DFT results

## MgZnO2 (Pmc21) with 12.5% of the Mg sites occupied by Sb (2.6×10²¹ cm⁻³), ordered alloy, periodic array of neutral dopants, at the undoped r2SCAN lattice, site symmetry m, no spin-orbit coupling
TASK on r2SCAN geometries results
remark: not checked against measurements; the host is distorted throughout the cell; another form is close in energy, and other methods may prefer it
mean energy of the majority-spin Sb p level in the conduction band (above the valence band edge): 5.22 eV
bottom of the majority-spin Sb p level in the conduction band (above the valence band edge): 4.14 eV
top of the majority-spin Sb p level in the conduction band (above the valence band edge): 6.78 eV
filling of the majority-spin Sb p level in the conduction band: 0.0 %
share on Sb of the majority-spin Sb p level in the conduction band: 41 %